DFT results

r²SCAN + SOC run on iridium disulphide in Pnma (remark: The undoped crystal's own electrons and holes change the coefficient by 10 μV/K or more up to 10¹⁸ per cm³ at 600 K and up to 10²⁰ at 900 K, and the second set's often at heavier doping and lower temperature too. Those values hang on the gap, and on giving electrons and holes the same relaxation time. r2SCAN usually makes a gap too narrow. HSE06 gives these bands a gap of 1.11 eV) finished: ratio of electrical conductivity to relaxation time at room temperature without doping = 2.5e-05 ×10¹⁸ per Ω m s, ratio of electrical conductivity to relaxation time at 600 K without doping = 0.026 ×10¹⁸ per Ω m s, ratio of electrical conductivity to relaxation time at 900 K without doping = 0.32 ×10¹⁸ per Ω m s
DFT-PBEsol run on AlPtMn in P63/mmc finished: electrical resistivity at 300 K = 13.0 μΩ cm
DFT (r2SCAN) run on Zr3GeO8 in I-42m (remark: signs depend on the cell's orientation) finished: electronic contribution to the electro-optic coefficient r41 = -0.69 pm/V, electronic contribution to the electro-optic coefficient r63 = -0.64 pm/V
DFT (r2SCAN) run on CuPt-ordered AlGaAs2 in R3m, at T = 300 K finished: lattice thermal conductivity κL = 44 W/(m·K), κL (isotopically pure) = 45 W/(m·K), lattice thermal conductivity at a crystallite size of 100 nm = 17 W/(m·K), thermal diffusivity α (lattice only) = 27 mm²/s, volumetric heat capacity at constant volume = 1.64 MJ/(m³ K), heat-capacity-weighted anharmonic linewidth-to-frequency ratio in percent = 0.31; vs observed: Al0.5Ga0.5As (alloy, F-43m): thermal conductivity 11 W/(m K) (alloy)